With ωB97M-V/SMD//B3LYP-D4, we obtain for the aqueous Si(OSiH₃)F₂-OSiH₃ + H₃PO₄ + H₃O⁺ reaction (Si–O cleavage, SiO₂ cluster model) (microsolvated by 3 additional H2O, c(preassociated etchant) = 1 mol/L, associative path) (remark: this method missed its lab check) an E_elec(TS3, Si–O cleavage) − ΣE_elec(isolated reactants) of -8.7 kJ/mol and a product complex (PC) electronic energy relative to infinitely separated reactants of -22.1 kJ/mol.
With LAK with a full core hole on r²SCAN geometries, we obtain for an O atom (neighbours Zn at 1.94 Å (which has 4 O), Zn at 1.97 Å (4 O), Zn at 2.00 Å (4 O), In at 2.19 Å (4 O); 3.15 Å from the defect) at an O vacancy (charge 0; the missing O was bonded to 1 In and 3 Zn; nearest metals Zn at 1.6 Å, In at 1.6 Å, Zn at 2.2 Å, Zn at 2.8 Å and In at 3.3 Å) in amorphous ternary oxide containing indium and zinc in a mole ratio of 1 to 2 (smeared by 1 eV, energy axis anchored to the peak position measured for ZnO) (remark: such values missed their lab check; a learned potential made the glass; it may ionize in a larger cell) an onset energy of the oxygen K-edge NEXAFS spectrum at the 0.25 Mb level of 531.80 eV, an intensity-weighted mean energy of the O K-edge absorption (528–548 eV) of 538.49 eV, a photon energy of the 1st of 3 absorption maxima at the oxygen K edge of 534.3 eV, a position of the 2nd of 3 oxygen K-edge absorption peaks of 537.1 eV and a position of the 3rd of 3 oxygen K-edge X-ray absorption peaks of 538.6 eV.
With LAK on r²SCAN geometries, we obtain for a Ga atom (bonded to 4 O; 2.53 Å from the defect) at interstitial H (charge -1; as H on metal; nearest metals Ga at 1.6 Å, Ga at 2.0 Å, Ga at 2.5 Å, Ga at 3.1 Å and Zn at 3.4 Å) in amorphous Ga-Zn oxide (Ga:Zn = 2:1) (remark: such values missed their lab check; a learned potential made the glass; usually not the lowest form at this charge; the sign means little, as η is near 1) a ⁷¹Ga C_Q of 13.0 MHz.
Calculations on an O atom (bonded to 2 Si at 1.64 to 1.66 Å with an angle of 142°; 3.2 Å from the defect's centre; at the Si/SiO2 interface at the channel's upper face) at interstitial H (charge -1; 2.8 Å into the amorphous SiO2 from the Si/SiO2 interface at the channel's upper face) in a stack of ZrO2/SiO2 on Si(001) with HSE06 ΔSCF (remark: atoms' shifts narrowly missed their lab check; one small model of the interface; atoms move off their sites) yield an O 1s BE shift vs. the mean BE inside defect-free a-SiO₂ on the channel's top surface of -1.11 eV.
With r²SCAN+rVV10//rev-vdW-DF2, we obtain for W(CO)₄(ads) → W(CO)₃(ads) + CO(ads) on W(110) (remark: this method puts whole depositions too far uphill; a ligand is bound by another atom than usual) a ΔE_rxn (species adsorbed separately) of -0.25 eV.
Calculations on Bi replacing Sn in tetragonal rutile SnO₂ (charge 0, spin 1/2, about D2h symmetry, nucleus: Sn with 6 O at 2.06 to 2.07 Å, 5.73 Å from the atom with the most spin, mean of 8 alike) with r²SCAN on HSE06 geometries (remark: the isotropic part lacks core polarization) yield an isotropic ¹¹⁹Sn hyperfine coupling constant A_iso of -69.8 MHz and a ¹¹⁹Sn dipolar hyperfine coupling T (A∥ = a_iso + 2T) of -0.28 MHz.
With PBEsol on HSE06 geometries, we obtain for Pb replacing Ga in beta-Ga₂O₃ (S = 1/2 center of charge 0 and roughly Cs symmetry, on the Ga site coordinated by 6 O at 2.00 Å on average) (remark: this charge is never the stable one) a total net spin on gallium atoms of 0.06 electrons, a total net spin on oxygen atoms of 0.70 electrons and a total net spin on lead atoms of 0.24 electrons.
With r2SCAN, we obtain for Ge on Ga's site next to Mn on Ga's site in wurtzite GaN [P63mc] (net spin 3 μB at charge +2 and 4 μB at charge +1) (remark: the pair isn't bound at some charges; such values missed their lab check) a structural relaxation energy of the q = +2 state from the atomic positions of the q = +1 state of 0.55 eV, a Huang–Rhys factor S for relaxation in charge state +2 from the geometry of charge state +1 of 11, a ħΩ (charge +2, +2/+1 configuration coordinate) of 45 meV, a structural relaxation energy of the q = +1 state from the atomic positions of the q = +2 state of 0.64 eV, a Huang–Rhys factor S for relaxation in charge state +1 from the geometry of charge state +2 of 12 and a ħΩ (charge +1, +2/+1 configuration coordinate) of 47 meV.
Calculations on one triplet O2 molecule in a-ZrSiO₄ (at one cell's bottleneck, in a ring of 3 Zr, 2 Si and 5 O atoms, centred 1.95 Å from the nearest atom of the undisturbed glass, closest contact O to O 2.35 Å) with r²SCAN+rVV10 (remark: a learned potential made the glass; bonds of the glass change; the search can miss sites where the gas takes an electron or reacts) yield a jump length across the barrier of 4.3 Å, a largest net host-atom displacement for the hop across the barrier of 0.5 Å, a migration energy Em for that individual jump from its shallower side, computed with coarser settings of 0.56 eV and a single-hop migration barrier from the deeper site (coarser settings) of 1.52 eV.
Calculations on CC(O)CHC(O)O* dissociation into OC(O)CHCO* and C* on Pt(111) with r²SCAN+rVV10//rev-vdW-DF2 (remark: the same calculation in rev-vdW-DF2 missed its lab check) yield a forward barrier Ea,fwd, referenced to the adsorbed reactant of 0.75 eV.
With HSE06, we obtain for Sc replacing Ti next to Na replacing Sr in tetragonal SrTiO₃ (charge -1, spin 1/2, about C1 symmetry, nucleus: O with 2 Ti at 1.92 to 2.01 Å and 2 Sr at 2.65 to 2.71 Å, 2.7 Å from the atom with the most spin) (remark: this charge is never the stable one; some of the distortion may be the host's own) a ¹⁷O A-tensor eigenvalue of smallest magnitude of 0.84 MHz, an intermediate-magnitude principal value of the ¹⁷O hyperfine tensor of 1.13 MHz, a ¹⁷O principal hyperfine coupling constant (largest in magnitude) of -19.1 MHz and a core spin-polarisation contribution to A_iso(¹⁷O) of 5.62 MHz.
With DLPNO-CCSD(T)/CBS//B3LYP-D4 plus ωB97M-V/SMD solvation, we obtain for the oxidative attack of H₂O₂ together with HF on the Si–Si bond of the silicon model cluster SiF₃-SiH₃ in water (microsolvated by 3 additional waters, 1 M etchant with its components preassociated, oxidation via a stepwise route) (remark: this method missed its lab check) a ΔG‡ at 25 °C (maximum rise in G from the reactants or any prior minimum) of 65.3 kJ/mol and a common logarithm of the transition-state theory (TST) rate per bond per second with 1 molar pre-associated etchant at 25 °C of 1.4.
With PBE0-D3(BJ)//ωB97X-D3(BJ), we obtain for an intermediate in the gas-phase reaction Si(OCH₃)₃(CH₂CH₂CH₃) + Si(OH)(OSiH₃)₃ → Si(OH)(OCH₃)₂(CH₂CH₂CH₃) + Si(OCH₃)(OSiH₃)₃ (singlet, with both the old and the new bonds; second reactant: a molecular model of a lone silanol; surface modeled: silica) (remark: not checked against measurements) a ΔH(298 K) relative to separated reactants of 39.6 kJ/mol.
Calculations on the gas-phase ligand exchange Rh(Me-amd)(CO)2 + SiH2Cl2 → RhCl(CO)2 + SiH2ClN(C(CH3)(NCH3))(CH3) (Me-amd: N,N'-dimethylacetamidinate) with ωB97X-D3(BJ) yield a ΔS‡ (298 K, 1 bar, singlet path, vs. separated reactants) of -199.8 J/(mol K) and a ΔZPVE from the separated reactants to the singlet TS of 9.8 kJ/mol.
Calculations on an N atom (bonded to 2 C and Hf; accepting an H bond from N; one of 4 alike) of intact adsorbed Hf(NMe2)4 on amorphous Si2N2O with 1.7 NH2, 3.4 OH and 3.4 NH per nm² (coverage 0.85 per nm²) with r²SCAN+rVV10 (remark: one small patch, and a learned potential made the glass; the surface is metastable, as it has a lower form) yield a min. N-C bond distance of 1.45 Å, a longest N–C bond of 1.46 Å, a N–Hf bond length of 2.07 Å, a r(H···A) as hydrogen-bond acceptor from N–H of 1.87 Å and a vertical distance above the highest heavy atom of the adsorbate-free surface of 1.4 Å.
Calculations on the reactant adduct in the vapor-phase protolysis step NbCl₄F + HF → NbCl₃F₂ + HCl (S = 0) with ωB97M-V//ωB97X-D3(BJ) (remark: not checked against measurements) yield a ΔH(298 K) relative to separated reactants of -27.6 kJ/mol.